Simulation summary

Crystal, System, Functional, Remark, Result
EtOH adsorbed on bare anatase TiO2(101), "coverage 0.86 × 10¹⁴ cm⁻², molecular state", r2SCAN+rVV10, -, "electronic adsorption energy ΔE_ads, exothermic negative -1.23 eV"
benzene adsorbed on bare RuO2(110), "coverage 0.85 × 10¹⁴ cm⁻², molecular state", vdW-DF2, the same calculation in r2SCAN+rVV10 missed its lab check, "electronic adsorption energy ΔE_ads, exothermic negative -0.03 eV"
HBr adsorbed on Si-terminated C54-TiSi2(111) precovered with 8.8 Br per nm², 1.36 nm² cell, rev-vdW-DF2, this method missed its lab check on clean surfaces; the surface itself rearranges; an adsorbed state may be short-lived; the layer has a lower arrangement that the search missed; the search may have missed a lower arrangement of the layer; may include a further rebuilding of the surface; the layer is metastable, adsorbate binding energy (negative = attractive) -0.24 eV; weakening of adsorption relative to the clean surface (positive if weaker) 0.01 eV
"phenol adsorbed on hydroxylated α-Al2O3(0001), with 15.3 bridging OH per nm²", "coverage 0.73 × 10¹⁴ cm⁻², molecular state", r2SCAN+rVV10, not checked against measurements, "electronic adsorption energy ΔE_ads, exothermic negative -0.94 eV"
"atomic H adsorbed on fluorinated monoclinic HfO2(001), with 7.6 bridging F per nm²", adsorbate density 0.95 nm^-2, RPBE-D3//r2SCAN+rVV10, "not checked against measurements; one of several forms of this termination; the surface is metastable, as it has a lower form", "electronic adsorption energy ΔE_ads, exothermic negative -0.70 eV; adsorption energy referenced to half a gas-phase H2 molecule 1.59 eV"
ZrCp(NMe2)3 adsorbed on α-cristobalite SiO2(101) with 4.9 single silanols per nm², "coverage 0.61 × 10¹⁴ cm⁻², molecular state", r2SCAN+rVV10, "this method missed its lab check; at best metastable, as a reacted form is lower in r2SCAN+rVV10", "electronic adsorption energy ΔE_ads, exothermic negative -1.15 eV"
"pyridine adsorbed on bare Si(100), with buckled dimers (p(2×2))", "coverage 0.85 × 10¹⁴ cm⁻², molecular state", HSE06-D3//r2SCAN+rVV10, the same calculation in r2SCAN+rVV10 missed its lab check, "electronic adsorption energy ΔE_ads, exothermic negative -2.04 eV"
MoCp(CO)2(NO) adsorbed on Mo(110) precovered with 4.6 H per nm², periodic surface cell of 1.75 square nanometres, optB88-vdW//rev-vdW-DF2, the same calculation in rev-vdW-DF2 missed its lab check on clean surfaces, adsorbate binding energy (negative = attractive) -5.89 eV
pyrrole adsorbed on amorphous Si3N4 with 4.3 NH2 and 4.3 NH per nm², "coverage 0.86 × 10¹⁴ cm⁻², molecular state", ωB97M-V//r2SCAN+rVV10, "not checked against measurements; one small patch, and a learned potential made the glass; the surface is metastable, as it has a lower form", "electronic adsorption energy ΔE_ads, exothermic negative -0.78 eV"
AlH2(EtCp) adsorbed on Al/Ir-terminated IrAl(110), -, optB88-vdW//rev-vdW-DF2, "the same calculation in rev-vdW-DF2 missed its lab check; a bond is so stretched that an adsorbate may be little more than its pieces; a pose with a barely broken bond is lower; some starts fell apart, so it may be short-lived", adsorbate binding energy (negative = attractive) -3.24 eV; formation energy E_f with respect to solid aluminum and gaseous CH4 and H2 4.30 eV
"iPrOH adsorbed on AlN(0001), with NH2 on three in four of the top Al atoms and NH3 on the rest", "coverage 1.00 per nm², intact", rev-vdW-DF2//r2SCAN+rVV10, not checked against measurements; the slab has an unscreened polarization field, "electronic adsorption energy ΔE_ads, exothermic negative -0.45 eV"
SiH2I2(ads) on surface-fluorinated wurtzite-structure ZnO(10-10) with 11.9 F per 100 Å², "coverage 0.75 × 10¹⁴ cm⁻², molecular state", ωB97M-V//r2SCAN+rVV10, "not checked against measurements; the surface is metastable, as it has a lower form; at best metastable, as a reacted form is lower in r2SCAN+rVV10", "electronic adsorption energy ΔE_ads, exothermic negative -0.69 eV"